crystal  symmetry  system  functional  remark  result
Ba2CoZnN  P4/mmm  -  r2SCAN meta-GGA  -  N(E) within ~0.2 eV of E_F 0.528 states/eV per atom; polycrystalline shear modulus in the Voigt-Reuss-Hill approximation 29.32 GPa; isotropic Young's modulus in the Voigt–Reuss–Hill (VRH) scheme 75.20 GPa; elastic stiffness constant C11 97.07 GPa; elastic stiffness constant C12 23.05 GPa; elastic stiffness constant C13 20.35 GPa
AgCu3Pt2  P4/mmm, No. 123  -  DFT (PBEsol)  -  N(E) within ~0.2 eV of E_F 0.507 states/eV per atom; polycrystalline shear modulus in the Voigt-Reuss-Hill approximation 64.09 GPa; isotropic Young's modulus in the Voigt–Reuss–Hill (VRH) scheme 172.8 GPa; elastic stiffness constant C11 290.1 GPa; elastic stiffness constant C12 126.2 GPa; elastic stiffness constant C13 171.3 GPa
Ga2Ir2Y  I4/mmm, No. 139  -  PBEsol+U+SOC  -  N(E) within ~0.2 eV of E_F 0.497 states/eV per atom
La2NiZn  R3m, No. 160  -  HSE06 hybrid DFT  doubtful: it relaxed to a cell whose proportions differ from the given one's by over 8%  N(E) within ~0.2 eV of E_F 1.013 states/eV per atom; average band velocity magnitude at E_F 2.704 10⁵ m/s
RhIr2Mg3  P4/mmm  on the lattice of RhNi2Mg3  DFT (PBEsol)  -  N(E) within ~0.2 eV of E_F 0.744 states/eV per atom
La4Sc4SeS  C2/m  on the lattice of La4Al4SeS  r2SCAN meta-GGA  -  N(E) within ~0.2 eV of E_F 1.182 states/eV per atom
Ir2MoTa  I-4m2, No. 119  fixed TaFeIr2 cell  DFT (PBEsol)  -  N(E) within ~0.2 eV of E_F 0.785 states/eV per atom; average band velocity magnitude at E_F 4.719 10⁵ m/s
rock-salt ScS  Fm-3m  -2.25% uniaxial strain along [001]  LAK  -  N(E) within ~0.2 eV of E_F 0.519 states/eV per atom; average band velocity magnitude at E_F 7.405 10⁵ m/s; energy difference ΔE with respect to the unstrained lattice 8.642 meV/atom; longitudinal stress in uniaxial tension (+) or compression (−) -6.196 GPa
HfP2Sc  R-3m, No. 166  -  HSEsol+SOC  -  N(E) within ~0.2 eV of E_F 0.303 states/eV per atom; average band velocity magnitude at E_F 7.890 10⁵ m/s
CdSnS2  P4/mmm  on the lattice of CdPbS2  optB88-vdW  -  N(E) within ~0.2 eV of E_F 0.179 states/eV per atom; average band velocity magnitude at E_F 6.406 10⁵ m/s
Ba2Ge5Pd2Si  Amm2, No. 38  +2.4% shear deformation between [010] and [100]  r2SCAN meta-GGA  -  N(E) within ~0.2 eV of E_F 0.352 states/eV per atom; energy difference ΔE with respect to the unstrained lattice 0.681 meV/atom; shear stress component 0.585 GPa
Sc3TiCu4  P4/mmm  -  DFT (PBEsol)  -  N(E) within ~0.2 eV of E_F 0.853 states/eV per atom; spin polarization near E_F 15.68 %; polycrystalline shear modulus in the Voigt-Reuss-Hill approximation 43.56 GPa; isotropic Young's modulus in the Voigt–Reuss–Hill (VRH) scheme 115.1 GPa; elastic stiffness constant C11 147.5 GPa; elastic stiffness constant C12 87.71 GPa
NiSn  P63/mmc  -  optB86b-vdW  -  N(E) within ~0.2 eV of E_F 0.545 states/eV per atom; average band velocity magnitude at E_F 6.761 10⁵ m/s
AlNiRuTa  F-43m, No. 216  -  r²SCAN+rVV10  doubtful: the average over energy may be far from the value at the Fermi level itself, and can even change the other way  N(E) within ~0.2 eV of E_F 0.761 states/eV per atom
InRh2Zn  P4/mmm, No. 123  -  DFT (PBEsol)  -  N(E) within ~0.2 eV of E_F 0.324 states/eV per atom; average band velocity magnitude at E_F 6.064 10⁵ m/s; polycrystalline shear modulus in the Voigt-Reuss-Hill approximation 82.23 GPa; isotropic Young's modulus in the Voigt–Reuss–Hill (VRH) scheme 215.3 GPa; elastic stiffness constant C11 261.4 GPa; elastic stiffness constant C12 148.0 GPa
AlV  Cmcm, No. 63  -  DFT-LDA  -  N(E) within ~0.2 eV of E_F 0.684 states/eV per atom; average band velocity magnitude at E_F 2.999 10⁵ m/s
CN3TaW3  P3m1, No. 156  -  HSE06 hybrid DFT  -  N(E) within ~0.2 eV of E_F 0.562 states/eV per atom
TiNiSi4  R-3m  -0.75% uniaxial strain along [11-20]  r2SCAN meta-GGA  -  N(E) within ~0.2 eV of E_F 0.323 states/eV per atom; energy difference ΔE with respect to the unstrained lattice 0.466 meV/atom; longitudinal stress in uniaxial tension (+) or compression (−) -1.338 GPa
Cu2Ga2Ge  P-3m1, No. 164  -  r2SCAN meta-GGA  -  N(E) within ~0.2 eV of E_F 0.328 states/eV per atom; free-carrier plasma energy averaged over all directions 7.491 eV; unscreened plasma energy in the basal plane 7.486 eV; intraband plasma energy for polarisation parallel to the c axis 7.501 eV; directionally averaged resistivity–mean free path product 9.406 10⁻¹⁶ Ω m²; resistivity–mean free path product in the basal plane 9.560 10⁻¹⁶ Ω m²
CaZrBi2  R-3m  -2.4% uniaxial strain along [1-100]  r²SCAN+SOC  -  N(E) within ~0.2 eV of E_F 0.268 states/eV per atom; average band velocity magnitude at E_F 5.244 10⁵ m/s
InTi2AlSb4  R3m  -  DFT (PBEsol)  -  N(E) within ~0.2 eV of E_F 0.598 states/eV per atom; spin polarization near E_F -17.38 %; maximum spin magnetic moment on a single atom 0.780 Bohr magnetons
SrCaAl2  Amm2  -  DFT-LDA  -  N(E) within ~0.2 eV of E_F 0.552 states/eV per atom; average band velocity magnitude at E_F 4.933 10⁵ m/s
CuAl2-type Ta2Ni  I4/mcm  -2% biaxial strain in the (100) plane  DFT (PBEsol)  -  N(E) within ~0.2 eV of E_F 0.934 states/eV per atom; energy difference ΔE with respect to the unstrained lattice 14.05 meV/atom; average in-plane stress (tensile positive) -7.689 GPa
In2O2Se2Zn  C2, No. 5  -  DFT-LDA  -  N(E) within ~0.2 eV of E_F 0.084 states/eV per atom
CrB-type BV  Cmcm, No. 63  -  SCAN+rVV10  -  N(E) within ~0.2 eV of E_F 0.284 states/eV per atom; average band velocity magnitude at E_F 4.204 10⁵ m/s
MoSi2V3  Cmmm, No. 65  fixed Ti3MoSi2 cell  r2SCAN meta-GGA  -  N(E) within ~0.2 eV of E_F 0.896 states/eV per atom
InTi2  Cmcm, No. 63  -  optB88-vdW  -  N(E) within ~0.2 eV of E_F 1.102 states/eV per atom
Al2NTi6  Fm-3m, No. 225  -  MS-PBEl  -  N(E) within ~0.2 eV of E_F 1.254 states/eV per atom
MgRh5  R32, No. 155  pressurized to 3 GPa  r²SCAN+D3(BJ)  -  N(E) within ~0.2 eV of E_F 1.325 states/eV per atom
TiTa5Pt2  P-4m2  -  HSE06 hybrid DFT  -  N(E) within ~0.2 eV of E_F 0.567 states/eV per atom
Al4GaIr5  P4/mmm, No. 123  -  LAK  -  N(E) within ~0.2 eV of E_F 0.274 states/eV per atom
ZrPtPdMg  F-43m  -  rMS-RPBEl  -  N(E) within ~0.2 eV of E_F 0.587 states/eV per atom; average band velocity magnitude at E_F 5.749 10⁵ m/s